{"compound": "Cs2CaI4", "space_group": "I4/mmm", "system": "bromine replacing iodine (2-fold site), 1 in every 20 substituted", "method": "DD-r²SCANH", "theoretical widest gap near the Fermi level [eV]": 6.302, "theoretical gap between filled and empty levels [eV]": 6.302}